Simulation summary

At the r²SCAN+rVV10 level, amorphous In76Si13Sn6W5 oxide (remark: a learned potential made the glass) shows a 300 K min. thermal conductivity (Cahill-Pohl) of 0.88 W/m-K, a κ_min (Cahill-Pohl, high-T limit) of 0.97 W/m-K, a speed of sound (longitudinal) of 4.87 km/s and a shear wave velocity of 2.45 km/s.
At the HSE06 hybrid DFT level, Hf-site Ca (Ca(Hf)) in amorphous HfSiO₄ (remark: this method failed its lab check; a learned potential made the glass) shows a standard deviation of the (0/-1) charge transition level above the VBM across sites of 0.29 eV, a standard deviation of the (-1/-2) charge transition level above the VBM across sites of 0.41 eV and a standard deviation of the (0/-2) charge transition level above the VBM across sites of 0.33 eV.
According to r²SCAN+rVV10, amorphous GeSe (atomic ratio Ge:Se = 9:91) (remark: a learned potential made the glass) has a harmonic specific heat at 500 K of 0.312 J/g·K and a harmonic specific heat at 600 K of 0.314 J/g·K.
According to r²SCAN+rVV10, amorphous Nb₁₆.₂Ti₈.₆La₇O₆₈.₂ (remark: a learned potential made the glass; this method failed its lab check; its conductivities tend to be low) has a thermal conductivity at 300 K from Allen-Feldman theory of 0.807 W/m-K and a thermal diffusivity (300 K) of 0.354 mm²/s.
According to r²SCAN+rVV10, amorphous Sn₂₅.₂Al₉.₈O₆₅ (remark: a learned potential made the glass) has a volumetric mass density of 5.868 g cm⁻³, a Young's modulus (Y) of 135.369 GPa, an average cation CN of 5.559, a mean bond distance of 2.010 Å and an energy of formation from the elements of -2.090 eV atom⁻¹.
According to r²SCAN+rVV10, amorphous Si₁₇.₇Zr₇La₄.₇P₄O₆₆.₆ (remark: a learned potential made the glass; this method failed its lab check; its conductivities tend to be low) has a thermal conductivity (Allen-Feldman, 100 K) of 0.363 W/m-K, a thermal conductivity (Allen-Feldman, 150 K) of 0.477 W/m-K, a thermal conductivity (Allen-Feldman, 200 K) of 0.555 W/m-K, a thermal conductivity (Allen-Feldman, 250 K) of 0.612 W/m-K, a thermal conductivity (Allen-Feldman, 400 K) of 0.715 W/m-K and a thermal conductivity (Allen-Feldman, 500 K) of 0.754 W/m-K.
At the r²SCAN+rVV10 level, amorphous Ge19Te69Se12 (remark: a learned potential made the glass) shows a volumetric mass density of 5.311 g cm⁻³, a Young's modulus (Y) of 19.112 GPa, an average CN of 2.480, a mean bond distance of 2.665 Å and an energy of formation from the elements of 0.036 eV atom⁻¹.
At the r²SCAN+rVV10 level, amorphous SnSiTe (atomic ratio Sn:Si:Te = 15:46:39) (remark: a learned potential made the glass; this method failed its lab check; its conductivities tend to be low) shows a thermal conductivity at 300 K from Allen-Feldman theory of 0.160 W/m-K and a thermal diffusivity (300 K) of 0.126 mm²/s.
According to r²SCAN+rVV10, amorphous Ge₃SbSe₆ (remark: a learned potential made the glass) has a harmonic specific heat at 500 K of 0.301 J/g·K and a harmonic specific heat at 600 K of 0.303 J/g·K.
According to r²SCAN+rVV10, amorphous Zr69W21Ta10 oxide (remark: a learned potential made the glass) has a volumetric mass density of 6.050 g cm⁻³, a Young's modulus (Y) of 102.198 GPa, an average cation CN of 6.152, a mean bond distance of 2.069 Å and an energy of formation from the elements of -3.223 eV atom⁻¹.
According to r²SCAN+rVV10, amorphous Al₂₀.₆Zr₁₄.₃Hf₁.₈O₆₃.₂ (remark: a learned potential made the glass; this method failed its lab check; its conductivities tend to be low) has a thermal conductivity at 300 K from Allen-Feldman theory of 1.06 W/m-K and a thermal diffusivity (300 K) of 0.429 mm²/s.
At the r²SCAN+rVV10 level, amorphous Hf₂₄Al₇.₉Ta₂.₄O₆₅.₈ (remark: a learned potential made the glass) shows a harmonic specific heat at 500 K of 0.366 J/g·K and a harmonic specific heat at 600 K of 0.380 J/g·K.